Computed values

r2SCAN-D4 on a saddle from the learned potential OrbMol-v2 run on vapor-phase ligand metathesis of IrF6 with BH3 giving IrHF5 and BH2F (remark: not checked against measurements; DFT didn't confirm this saddle; strong spin-orbit coupling is left out) finished: transition-state electronic energy relative to the separated reactants (quartet path, step 1 of 2) = 28.9 kJ/mol
ωB97M-V//ωB97X-D3(BJ) run on gaseous ReO2Cl⁻, anion of: chlorodioxorhenium finished: spin multiplicity of the lowest electronic state = 2
DD-PBE0 run on interstitial H in amorphous In-Ga-Zn oxide (In:Ga:Zn = 3:1:1), 168-atom sample no. 1 (remark: a learned potential made the glass; not checked against measurements) finished: depth of the (+1/-1) level below the conduction band edge with each charge state at its most stable site and only the hydride counted at -1 = -0.79 eV, trap depth below E_C of the (+1/-1) level, with the energetically preferred site taken for each charge = -0.31 eV
PBE0-D3(BJ)/SMD//B3LYP-D4 with 12 explicit outer waters run on the aqueous equilibrium [Au(NH3)(H2O)]⁺ ⇌ [Au(NH3)(OH)] + H⁺ (remark: the same calculation in ωB97M-V/SMD missed its lab check; the method's mean absolute error on like measurements is 2.2 log units; a structure keeps a stray imaginary mode) finished: −log K_a at 25 °C = 2.6
HISS run on wurtzite AlN [P63mc], Be on Al's site next to a vacancy of Al, net spin 2 μB at charge +2 and 1 μB at charge +1 (remark: the same atoms are lower as another defect; such values missed their lab check) finished: energy released on relaxing charge state +2 from the equilibrium geometry of charge state +1 to its own = 0.89 eV, S_HR in charge state +2, from the geometry of charge state +1 = 12, ħΩ (charge +2, +2/+1 configuration coordinate) = 66 meV, energy released on relaxing charge state +1 from the equilibrium geometry of charge state +2 to its own = 0.88 eV, S_HR in charge state +1, from the geometry of charge state +2 = 12, ħΩ (charge +1, +2/+1 configuration coordinate) = 69 meV
RPBE//rev-vdW-DF2 run on F-precovered (14.5 atoms/nm²) Si termination of tetragonal MoSi2(112) with one H adatom added, 1.24 nm² cell (remark: the same calculation in rev-vdW-DF2 missed its lab check on clean surfaces; the surface itself rearranges; the layer has a lower arrangement that the search missed; may include a further rebuilding of the surface) finished: formation energy w.r.t. H2 gas = -0.08 eV, change in E_ads with respect to the pristine surface (positive = less strongly bound) = 0.39 eV
HSE06 on r2SCAN geometries run on non-crystalline In-Zn oxide of metal composition In:Zn = 1:2, O atom (neighbours Zn at 1.95 Å (which has 4 O), In at 2.04 Å (5 O), In at 2.05 Å (4 O); 5.42 Å from the defect) at an O vacancy holding one H (charge 0; as H on metal; the missing O was bonded to 1 In and 2 Zn; nearest metals Zn at 1.8 Å, Zn at 2.0 Å, In at 2.1 Å, In at 3.2 Å and Zn at 3.3 Å) (remark: a learned potential made the glass; it may ionize in a larger cell; this form is never the stable one in HSE06) finished: s-projected atomic spin population (PAW sphere) = 0.008 electrons, p-orbital spin population in the atom's PAW sphere = 0.053 electrons
r2SCAN + Boltzmann transport with a constant mean free path run on Y5Ir3 [P63/mcm], r2SCAN structure (remark: not checked against measurements; the structure isn't fully relaxed) finished: three-axis-averaged transverse orbital Δρ/ρ(0) at Bℓ = 100 T nm (ℓ the mean free path) = 3.2 %, three-axis-averaged transverse orbital Δρ/ρ(0) at Bℓ = 1000 T nm (ℓ the mean free path) = 84 %, orbital Δρ_∥/ρ_0 averaged over three axes at Bℓ = 100 T·nm = 1.4 %, orbital Δρ_∥/ρ_0 averaged over three axes at Bℓ = 1000 T·nm = 21 %
ωB97X-D3(BJ) run on the gas-phase reaction CH3CH2SH + Si(OH)(OSiH3)3 → H2O + Si(OSiH3)3(SCH2CH3), second reactant: a molecular model of a lone silanol; surface modeled: silica finished: first reactant's reacting H–S bond length = 1.34 Å, Mayer bond index for the H-S bond that reacts in the first reactant = 0.97, d(Si–O) of the reacting bond in the second reactant = 1.63 Å, MBO(Si–O) for the reacting bond in the second reactant = 1.34, q(Si) (Hirshfeld, reacting atom of reactant 2) = 0.61 e
LAK + Boltzmann transport with a constant mean free path run on Hf2In5 [P4/mbm], r2SCAN structure (remark: the same calculation in r2SCAN missed its lab check; so anisotropic that a polycrystal's value can lie far from the mean) finished: apparent Hall density at T = 295 K based on the magnitude of the average R_H = 0.874 ×10²² cm⁻³, Hall mobility at 295 K divided by the mean free path in nm = 3.28 cm2/V·s
harmonic transition-state theory on r2SCAN+rVV10//rev-vdW-DF2 run on the reaction CH2CC* → CHCC* + H* on Al-terminated RuAl(100) (remark: the same calculation in rev-vdW-DF2 missed its lab check on barriers) finished: log10 of the forward rate constant in s⁻¹ at 200 °C = 2.2, log10 of the forward rate constant in s⁻¹ at 300 °C = 4.2, log10 of the forward rate constant in s⁻¹ at 400 °C = 5.7, lg(k_rev/s⁻¹) at 300 °C, site-normalised, unit coverages = 7.4
r2SCAN run on a-InGaZnO4 (cooling rate 3 K/ps), O atom (bonded to 2 Ga and 1 Zn at 1.84 to 2.04 Å), defect-free, quenched sample 4 (remark: such values missed their lab check; a learned potential made the glass) finished: ¹⁷O quadrupolar coupling constant C_Q = 5.17 MHz, η_Q = 0.18
r2SCAN + T-matrix and Boltzmann transport run on GaP (gallium(III) phosphide), O-for-P substitution, charge -1, no free-carrier scattering, 1e20 defects/cm³ (remark: this method missed its lab check on dopants that give free carriers; the defect's scattering is probably a little low) finished: lattice thermal conductivity suppression (1 − κ_L/κ_L,0) at 300 K = 62 %, 1/κ_defective − 1/κ_pristine at 300 K = 15 m K/kW
TASK run on V_O + N near the interface of a-Al2O3 on a-InGaZn4O7, 2.2 Å into the amorphous InGaZn4O7 from interface 1 (remark: one site in one model; the glass itself may hold the carrier; includes a wider rearrangement of the stack; the same calculation in HSE06 missed its lab check) finished: +3/+2 CTL referenced to the VBM of amorphous InGaZn4O7 = 0.86 eV, +3/0 CTL referenced to the VBM of amorphous InGaZn4O7 = 0.40 eV, +2/0 CTL referenced to the VBM of amorphous InGaZn4O7 = 0.17 eV
ωB97M-V//ωB97X-D3(BJ) run on the gas-phase dissociation Sb(CF3)Cl2⁻ → Sb(CF3)Cl⁻ + Cl (remark: not checked against measurements) finished: energy change on dissociation at 0 K = 3.15 eV
rev-vdW-DF2//r2SCAN+rVV10 run on bare a-HfO2, ligand transfer O* + TiF4 → O-TiF3* + F*, which hands F to a top Hf atom (originally bonded to 5 O), 1.19 nm² cell (remark: not checked against measurements; a higher saddle may lie on the way; a ligand has nearly transferred in the adsorbed state; one patch of a glass that a learned potential made) finished: E(TS) − E(adsorbed state) = 0.89 eV